compound; space group; case; theory; remark; result
Cd2Zn3O5; Cm; -; MACE-MPA-0 (machine-learned potential); -; lowest zone-centre optic mode frequency (negative when imaginary) 56.71 cm-1
LuHBr2; P63/mmc; -; rVV10; -; "hole effective mass (harmonic mean over directions) 1.045 m0; Hill shear modulus 18.40 GPa; polycrystalline Young's modulus (Hill) 46.49 GPa; second-order elastic constant C11 101.2 GPa; second-order elastic constant C12 27.95 GPa"
Ta3NbAs4; C2; -; r2SCAN; -; "unit cell dimension a 4.874 Å; unit-cell parameter b 11.72 Å; unit-cell edge length c 4.874 Å; mass per unit volume 11.16 g/cm3; mean distance to the closest neighbouring atom 2.612 Å; lattice parameter β (conventional cell) 90.09 degrees"
BiScO2S; P4mm; -; LDA; -; incompressibility 107 GPa
RbKSe5; Cm; -; r2SCAN; -; effective mass of electrons 0.57 m0
Nb3WAl2; P4/mmm; -; HSE06; -; calculated band gap 0.00 eV
CoPtSe4; P2/m; +1.5% uniaxial deformation along [010]; PBEsol; -; density of electronic states g(E) within roughly 0.2 eV on either side of the Fermi level 0.341 states/eV per atom
K2HgTe; Fm-3m; -; PBEsol; -; "second-order elastic constant C44 13.77 GPa; VRH Poisson's ratio 0.236; speed of sound (longitudinal, polycrystalline) 2.544 km s⁻¹; polycrystalline transverse sound velocity 1.495 km s⁻¹; Θ_D (elastic) 152.4 K"
Hf3NbCN3; Pmmm; -; MACE-MPA-0 (machine-learned potential); -; volume 11.6 A^3/atom
GeSi8C; R3m; +0.5% biaxial strain in the (10-10) plane; PET-OMat-S (machine-learned potential); without LO-TO splitting; highest optical phonon frequency at Γ 724 cm-1
AcCuTeO6; P312; applied [11-20]–[0001] shear of +3.6%; mBEEF; -; max. atomic spin moment m_s 0.991 μ_B
Lu2MnNi3Ge4; C222; -; PBEsol; -; incompressibility 139 GPa
BeZnCd2S4; P-42m; -; r2SCAN+D4; -; calculated band gap 2.40 eV
AlSb; -; applied [110]–[001] shear of +2.25%; optB88-vdW; -; "energy relative to the unstrained structure 1.813 meV atom⁻¹; stress in shear 0.854 GPa"
CdMgS2; Pmn21; -; vdW-DF3-opt1; -; calculated lowest direct band-gap energy E_dir 1.861 eV
Ge3Bi2SeTe5; R3m; -; LDA; -; volume 28.1 A^3/atom
Zn3S2Se; I-4m2; -0.5% (100) biaxial strain; Stillinger-Weber (force field); -; "energy relative to the unstrained structure 0.408 meV atom⁻¹; average in-plane stress (tensile positive) -0.656 GPa"
Cu2ZrSe3; C2/m; -; r2SCAN+D3(BJ); -; effective mass of electrons 0.82 m0
CuSbS; Pmn21; -; GAM; -; volume 21.5 A^3/atom
CdCN2; I-42d; at the lattice parameters of ZnCN2; HSE06; doubtful: a control may not isolate what it is meant to, or may not be quite as described; calculated lowest direct band-gap energy E_dir 3.859 eV
Pt9Al2Sn; P-3m1; -; HISS; without LO-TO splitting; highest optical phonon frequency at Γ 237 cm-1
NiAs-type AlAs; P63/mmc; +2.4% (0001) biaxial strain; LDA; -; "density of electronic states g(E) within roughly 0.2 eV on either side of the Fermi level 0.167 states/eV per atom; average Fermi velocity 7.485 10⁵ m/s; energy relative to the unstrained structure 9.243 meV atom⁻¹; average in-plane stress (tensile positive) 3.759 GPa"
ScHfMo4; F-43m; at 10 GPa; PET-OMat-S (machine-learned potential); without LO-TO splitting; highest optical phonon frequency at Γ 360 cm-1
La3Zn2Ga; P4/mmm; +0.75% (100) biaxial strain; rMS-RPBEl; -; density of electronic states g(E) within roughly 0.2 eV on either side of the Fermi level 1.071 states/eV per atom